Simulation summary

* LuEuGa2 (space group Pbcm): PBE+U volume 23.9 Å^3/atom
* BaSb2 (space group No. 11), -2.4% uniaxial deformation along [001]: DFT-PBEsol volume 33.7 Å^3/atom
* W4S5Se3 (space group Cm), -0.5% uniaxial strain along [001]: PBE+D3(BJ) volume 18.3 Å^3/atom
* Te3MoO12 (space group R-3), +0.5% biaxial strain in the (0001) plane: PET-OMat-S (machine-learned potential) volume 12.8 Å^3/atom
* AgLiClBr (space group P3m1), +3% biaxial strain in the (10-10) plane: PBE+D4 volume 26.4 Å^3/atom
* Zr2HfO6 (space group No. 164): DFT-PBEsol volume 10.7 Å^3/atom
* Ge13Si (space group No. 160), +1.5% isotropic strain within the (10-10) plane: DFT-PBEsol volume 23.1 Å^3/atom
* ordered Si0.5Sn0.5 (space group No. 119), pressurized to 3 GPa: DFT-PBE volume 21.1 Å^3/atom
* LuY3Si6N8O6 (space group No. 8): DFT-PBEsol volume 11.6 Å^3/atom
* TiSiO4 (space group No. 187): SevenNet-0+D3(BJ) (machine-learned potential) volume 20.8 Å^3/atom
* HfCaRb2Se4 (space group No. 12), +2.4% uniaxial deformation along [100]: DFT-PBE volume 30.2 Å^3/atom
* WMo2 (space group Fmmm): DFT-PBE volume 15.9 Å^3/atom